First-principles data

CuPt-ordered In₀.₅Ga₀.₅P, (112̄0) slab, 8.1 Å thick film; PBEsol; electron affinity χ 3.91 eV
BN (boron nitride), (110)-oriented film, ca. 8 Å thick; PBE0@PBE; electron affinity χ 3.29 eV
C (carbon) (Fd3̄m), (111) slab, 16.5 Å film with H-terminated surfaces; HSE06; electron affinity χ 0.84 eV
Sr₂NiMoO₆ (strontium nickel molybdate) (I4/m), (100) slab, 5.6 Å thick film; PBE (remark: not the ground state); electron affinity χ 3.53 eV
ordered Sn₀.₅Ge₀.₅O₂ (Cmmm), (010) slab, 13.3 Å thick film; HSE06@PBE; electron affinity χ 6.56 eV
ordered WS₁.₇₅Te₀.₂₅ (Cm), two-dimensional structure, 2 ML; WC (remark: doubtful); electron affinity χ 4.68 eV
In4AlSb5 (Imm2), (100) surface, 6.9 Å film; PBEsol; electron affinity χ 4.56 eV
InGaS2 (P63mc), sheet, 4 layers; rVV10 (remark: doubtful); electron affinity χ 5.74 eV
Bi₂SbGaTe₆ (Cm), two-dimensional structure, 2 ML; LDA; electron affinity χ 4.87 eV
Ga₂AlAsSb₂ (Imm2), (100) slab, 4.3 Å thick film; PBE; electron affinity χ 4.10 eV
GaAlO₃ (R3̄), (0001) slab, 17.9 Å thick film; PBE+D3; electron affinity χ 3.12 eV
ordered Sn₀.₅Ge₀.₅S₂, Va(Sn)⁰ in a sheet, calculated in a cell of 24 atoms; HSE06@PBE; electron affinity χ 4.27 eV
Ga₂NAs (R3m), (112̄0) slab, 3.6 Å thick film; PBE; electron affinity χ 3.35 eV
MgCdTe2 (R3m), (11-20) surface, 9.2 Å film; PBEsol; electron affinity χ 3.69 eV
Na₂HCl, (112̄0)-oriented film, slab thickness ca. 7 Å, Miller indices {110} in the underlying cubic lattice, Br substitution at the outermost Cl positions; HSEsol; electron affinity χ 1.51 eV
chalcostibite CuSbS2 (Pnma), (100) surface, 6.0 Å film; PBE; electron affinity χ 4.75 eV; vs measured: CuSbS2 (Pnma): electron affinity 3.43 eV (XPS)
P (elemental phosphorus), Sb(P) in a sheet, Sb doping level: 5.56%; PBEsol (remark: doubtful); electron affinity χ 4.51 eV
tetragonal perovskite strontium hafnium oxide, (100) slab, 11.4 Å thick film; PBE; electron affinity χ 2.14 eV
CaFCl (P6₃/mmc), (112̄0) slab, 3.9 Å thick film; PBE+D3(BJ); electron affinity χ 2.39 eV
Si3N4, (0001) film, about 7 Å thick, with Sb for the outermost N; LDA; electron affinity χ 3.93 eV
MgBr2, sheet; PBEsol; electron affinity χ 2.22 eV
AlBN₂ (Pmc2₁), (010) slab, 10.0 Å thick film; HSE06@PBE; electron affinity χ 2.84 eV
CdI2-type hafnium(IV) selenide, two-dimensional structure, 4 ML; LDA; electron affinity χ 5.41 eV
BiF₃ (bismuth fluoride) (Pnma), (010) slab, 7.2 Å thick film; PBE+D3; electron affinity χ 4.12 eV
MoCrO₅S (Pm), two-dimensional structure, 2 ML; PBE+D3(BJ) (remark: doubtful); electron affinity χ 7.25 eV
NaS₂ (disodium tetrasulfide) (I4̄2d), (110) slab, 3.4 Å thick film; PBE+D3; electron affinity χ 2.91 eV
In₂BAs₃ (Imm2), (100) slab, 5.9 Å thick film; PBEsol; electron affinity χ 4.57 eV
CdZn4Se5 (I-4m2), (100) surface, 6.1 Å film; PBEsol; electron affinity χ 3.87 eV
LaYO₃ (lanthanum yttriate) (C2/m), (010) slab, 3.8 Å thick film; PBE; electron affinity χ 1.37 eV
HfSnMoS₆, two-dimensional structure; revPBE; electron affinity χ 5.39 eV
HgSO₄ (mercury(II) sulfate) (Pmn2₁), (100) slab, 9.8 Å thick film; PBEsol; electron affinity χ 6.13 eV
CdHgZnTe₃, (010)-oriented film, t_film ≈ 9 Å, surface ∥ parent {100}_tet; HSE06@PBE; electron affinity χ 3.83 eV